Calculated properties

rutile GeO2, defect pair of fluorine at the oxygen position and an oxygen vacancy, charge 0, spin 1/2, about C2v symmetry, nucleus: O with 3 Ge at 1.88 to 1.89 Å, 4.37 Å from the atom with the most spin, mean of 4 alike / r²SCAN on HSE06 geometries / quadrupolar coupling constant χ of oxygen-17: 7.65 MHz / local spin population from Voronoi analysis: 0.005 electrons
MgO (Fm-3m), Al on Mg's site next to B on Mg's site, charge +1, spin 1/2, about Cs symmetry, nucleus: O with 1 Al at 1.91 Å and 4 Mg at 1.99 to 2.17 Å, 2.76 Å from the atom with the most spin, mean of 2 alike / PBEsol on HSE06 geometries (remark: the sign means little, as η is near 1) / quadrupolar coupling constant χ of oxygen-17: -2.32 MHz
alpha-Al2O3 (R-3c), Ca on Al's site next to interstitial H, charge +1, spin 1/2, about C1 symmetry, nucleus: O with 4 Al at 1.87 to 2.24 Å and 1 O at 2.10 Å, with the most spin / r²SCAN on HSE06 geometries / quadrupolar coupling constant χ of oxygen-17: -8.07 MHz / local spin population from Voronoi analysis: 0.500 electrons
Si2N2O (Cmc21), Ni on Si's site, charge -1, spin 3/2, about C1 symmetry, nucleus: O with 2 Si at 1.62 to 1.63 Å, 4.33 Å from the atom with the most spin / r²SCAN on HSE06 geometries / quadrupolar coupling constant χ of oxygen-17: -4.91 MHz / local spin population from Voronoi analysis: 0.009 electrons